{"formula": "hydroxylated w-ZnO(0001) with a bridging OH coverage of 5.6 nm⁻²", "case": "surface Zn atom (bonded to H and 3 O; 1.2 Å below the adsorbate-free surface's top heavy atom) beside reacted trisilylamine (split into H8NSi3 (on O and Zn) and H (on Zn)), surface coverage 0.92 nm⁻²", "xc": "PBEsol ΔSCF on r2SCAN+rVV10 geometries", "remark": "its lab check passed, but had no case like this; the slab has an unscreened polarization field; the slab's own field lowers the top's lines by roughly 0.2 eV against the substrate's; other products may be lower", "Zn 2p3/2 relative binding energy (substrate line set to zero) [eV]": 0.00}